Calculated properties

Ag5Sn in C2, #5, -1% biaxial strain in the (100) plane / vdW-DF3-opt2 / density of states within about 0.2 eV of the Fermi level 0.280 states/eV per atom
Pd3PtPb4 in Pm, #6 / GAM / density of states within about 0.2 eV of the Fermi level 0.356 states/eV per atom